Computed values

crystal; symmetry; theory; calculated band-gap energy [eV]
BaPdS2; Cmcm; HSE06; 1.19
NaFe2(SO3)2(OH)·H2O; P-1; r2SCAN+U+rVV10; 2.91
LaMnO4; I4_1/amd; HSE06; 3.10
MnS5Sr2Y; Cmc2_1; HSE06; 0.82
BaO12Ti6; C2/m; HSE06; 1.18
RbSe3Tl; Cmc2_1; HSE06; 1.23
Ag2La2O2SeTe; P4mm; GW (G0W0@r2SCAN); 2.25
AlFe3Na4O8; P1; HSE06; 4.73
F5YZn; C2/c; HSE06; 7.71
GdI2LaSi2; P3m1; r2SCAN+rVV10; 0.00
SrSn3Se4; Cmmm; HSE06; 0.06
FeO6RhSr2; Fm-3m; HSE06; 0.00